| Compound | Space group | Functional | Remark | Result |
|---|---|---|---|---|
| CoTiF6 | R-3 | r2SCAN+U | - | swelling on filling with Li 1.0 %; mean voltage on filling with Li 2.60 V; mean binding energy of Li in the voids 2.60 eV per atom; Li atoms taken up per formula unit 1; energy above rivals once filled with Li 47 meV per atom |
| SrRhF$_{7}$ | P$\bar{1}$ | r2SCAN | the magnetic order is undecided | net magnetic moment 0.22 μB/atom |
| titanium(IV) phosphide (Ti$_{3}$P$_{4}$) | I$\bar{4}$3d | r2SCAN | - | formation energy -0.86 eV/atom |
| CaPbF$_{4}$ | I4$_{1}$/amd | r2SCAN | - | formation energy -3.38 eV/atom |
| K$_{3}$Pt$_{4}$In$_{2}$ | Imma | r2SCAN | - | volume 21.7 Å³/atom |
| LiNiFeF$_{6}$ | Cm | PBE | - | formation energy -2.18 eV/atom |
| α-cadmium(II) sulfate | - | r2SCAN+rVV10 | - | bulk modulus 80 GPa |
| TaAuZn | F$\bar{4}$3m | r2SCAN | - | volume 18.6 Å³/atom |
| beryllium tetrafluoroborate (Be(BF$_{4}$)$_{2}$) | P4/ncc | r2SCAN | - | formation energy -3.10 eV/atom |
| pentafluorophosphorane (PF$_{5}$) | P6$_{3}$/mmc | r2SCAN+D3 | - | net magnetic moment 0.00 μB/atom |
| VReBr$_{2}$Cl$_{4}$ | Cm | r2SCAN+U | - | formation energy -0.99 eV/atom |
| TlHg$_{3}$SbTe$_{5}$ | R$\bar{3}$m | r2SCAN+rVV10 | - | net magnetic moment 0.00 μB/atom |